- a free-standing (110) film of 6 cation layers cut from rutile (P42/mnm) TiO2, 2×1 cell, bare, doped with 2 Nd for Ti and 1 O vacancy per 38 Å² cell, dopants in the middle layers: r²SCAN+rVV10 (remark: not checked against measurements) solution energy (taking up hexagonal Nd2O3 and giving off rutile TiO2) 0.710 eV per Nd, absolute change on doping in the vacuum-level difference between the two faces 0.45 eV
- α-cristobalite SiO2(101) surface with 4.9 F atoms per nm², N atom (in C6H18N3Zr; bonded to 2 C and Zr, and to Si of the surface) of reacted Zr(NMe2)4 (split into C6H18FN3Zr (with F from the slab, on O and Si) and C2H6N (on Si)), adsorption density 0.61 nm⁻²: r²SCAN ΔSCF on r²SCAN+rVV10 geometries (remark: not checked against measurements; other products may be lower) ΔE_b(N 1s) vs. gas-phase Zr[N(CH3)2]4 (N bonded to 2 C and Zr) 2.30 eV, initial-state contribution to the N 1s core-level shift relative to N bonded to 2 C and Zr in gas-phase Zr(NMe2)4 2.69 eV, ΔBE_FS(N 1s) vs. N bonded to 2 C and Zr in gas-phase Zr(N(CH3)2)4 -0.39 eV
- m-hafnium oxide, tantalum–scandium complex (TaHf–ScHf), charge -1, spin 1/2, about C1 symmetry, nucleus: O with 3 Hf at 2.13 to 2.25 Å and 1 Ta at 2.18 Å, 2.18 Å from the atom with the most spin: PBEsol on HSE06 geometries isotropic ¹⁷O hyperfine constant A_iso 1.21 MHz, axial component of the ¹⁷O hyperfine tensor, (A∥ − A_iso)/2 -4.25 MHz, ∫(ρ↑ − ρ↓) dV over the atom's Voronoi cell 0.045 electrons
- zinc-blende SiGe (F-43m), interstitial vanadium (V, which isn't a vacancy), an ordered alloy, charge +2, spin 3/2, about Td symmetry, nucleus: Si with 4 Ge at 2.39 to 2.40 Å, 4.62 Å from the atom with the most spin, mean of 12 alike: PBEsol on HSE06 geometries (remark: the isotropic part lacks core polarization) ²⁹Si Fermi contact term -1.04 MHz, anisotropic part b of the silicon-29 hyperfine interaction (where A∥ = a + 2b) 0.16 MHz
- rutile titanium dioxide, substitutional osmium impurity at the titanium site (OsTi), total magnetic moment 0 μB for q = +4 and 1 μB for q = +3: DD-r²SCAN (remark: an unsure charge correction; depends on the cell's size) generalized coordinate change ΔQ, charge states +4/+3 1.54 amu^½ Å, peak atomic displacement for the +4/+3 charge-state pair 0.09 Å
- HZO (HfZrO4) (Pc, no. 7), titanium–fluorine complex (TiHf–FO), polar orthorhombic phase, Hf and Zr in alternate (001) planes, charge +2, spin 1/2, on the O site with 1 Hf and 2 Zr at a mean 2.11 Å, about C1 symmetry, nucleus: Zr with 7 O at 2.02 to 2.36 Å, 2.36 Å from the atom with the most spin: HSE (remark: hardly checked against measurements for such a metal; the isotropic part is numerically unsure by about 3 MHz; the isotropic part lacks core polarization) ⁹¹Zr Fermi contact term A_iso 3.24 MHz
- interstitial F at the coincidence interface of B20 CoSi(001) with two sheets of graphene, one solute in every 0.77 nm², 4:15 surface cells coincident, 15° twist, graphene lattice strained by 0.8% and -3%: RPBE+D4 (remark: not checked against measurements; an idealized interface, with no sites tried inside the graphene; the interface was relaxed in a higher electronic state) most negative segregation energy from an interstitial site in bulk CoSi (negative if segregation is favoured) -6.27 eV
- bilayer of a-ZrO2 on top of a-Al2O3, Zr atom (bonded to 5 O at 2.03 to 2.14 Å; 2.1 Å from the defect's centre; 0.9 Å into the amorphous ZrO2 from the interface) at an O vacancy (charge 0; 1.9 Å into the amorphous ZrO2 from the interface) in a stack: HSE06 ΔSCF (remark: atoms' shifts narrowly missed their lab check; one small model of the interface) Zr 3d BE shift (reference: mean peak position inside the amorphous ZrO2, defect absent) -1.17 eV
- amorphous In-Ga mixed oxide with a molar In-to-Ga ratio of 1:5, O atom (neighbours Ga at 1.85 Å (which has 4 O), Ga at 1.89 Å (4 O), Ga at 1.94 Å (3 O); 3.32 Å from the defect) at an O vacancy with one H 2.1 Å away (charge 0; as H on metal; the missing O was bonded to 3 Ga; the metals nearest to the vacant site are Ga at 1.7 Å, Ga at 2.2 Å, Ga at 2.4 Å, Ga at 3.2 Å and Ga at 3.4 Å): HSE06 on r²SCAN geometries (remark: a learned potential made the glass; this form is never the stable one in HSE06) local s spin magnetization inside the PAW sphere 0.010 electrons, p-orbital spin population in the atom's PAW sphere 0.049 electrons
- amorphous 5:1:3 indium-gallium-zinc oxide, O atom (bonded to 3 In and 1 Zn; to 4 In without the defect; 2.41 Å from the defect) at an O vacancy (charge +2; the missing O was bonded to 3 In and 1 Zn; nearest metals Zn at 2.2 Å, In at 2.4 Å, In at 2.5 Å, In at 2.6 Å and In at 3.0 Å): LAK on r²SCAN geometries (remark: such values missed their lab check; a learned potential made the glass) nuclear quadrupole coupling constant C_Q of ¹⁷O -1.62 MHz
- beta-silicon nitride, substitutional gold impurity at the silicon site (AuSi), q = -3, Au displaced from the lattice site after relaxation: HSE06 (partly with r²SCAN force constants) + T-matrix (remark: not checked against measurements; the defect's scattering is probably a little low; a charged defect's resonance can depend on the cell's size; this method makes the pure crystal's conductivity far too high) lowest resonance frequency of phonon scattering from scattering phase shifts, sharp and broad resonances alike 1.8 THz
- clean W(110) surface, band of the antisymmetric W-C stretch of C bonded to O and three W (mixed with the skeletal bend at C bonded to O and three W; the lower in wavenumber of 2 such; one mode per cell) at the reacting site after the step Mo(CO)6 → Mo(CO)5* + CO*, cell area 1.1 nm²: GGA-PBEsol (remark: not checked against measurements; the product may have lower forms) infrared intensity per cell for polarization perpendicular to the surface 0.1 km/mol